DFT results

r2SCAN+U shifted to the HSE06 gap run on Cl2 La1 O2 U1 [P4mm] finished: theoretical absorption onset relative to the band gap = 0.33 eV, threshold energy for direct absorption of 10 per micrometer = 3.25 eV, α_direct at λ = 589 nm = 0.00 per μm, ideal solar cell efficiency η (thickness L = 0.5 μm, direct absorption) = 11.6 %
r2SCAN run on In3 Nb1 Pt12 [P4/mmm] finished: theoretical electronic band gap = 0.0 eV
r2SCAN run on Au1 Ga2 La1 Pt1 [P4/nmm] finished: average QTAIM atomic volume of La = 21.8 Å3, average QTAIM atomic volume of Pt = 23.2 Å3, average QTAIM atomic volume of Au = 26.1 Å3, average QTAIM atomic volume of Ga = 14.9 Å3
r2SCAN+rVV10 run on Np1 Rb1 S2 [R-3m] finished: μ0M = 0.41 T
r2SCAN run on Ca1 Ge2 La1 [Amm2] finished: smallest germanium–germanium separation d_min = 2.65 Å, nearest-neighbour bond length d(Ca–Ge) = 3.13 Å, nearest-neighbour bond length d(La–Ge) = 3.14 Å
r2SCAN run on Ag2 Ga2 Zn3 [C2/m] finished: ε2 at 3 eV excluding the intraband (Drude) term = 10, ε2 at 5 eV excluding the intraband (Drude) term = 2.5
r2SCAN run on SrCa5Mg4 [P4/mmm] finished: average net Bader charge per Sr atom = 0.80 e, average net Bader charge per Ca atom = 0.95 e, average net Bader charge per Mg atom = -1.38 e
HSE06 run on MgTi2O4 [I41/a] finished: theoretical direct gap Eg^dir = 1.78 eV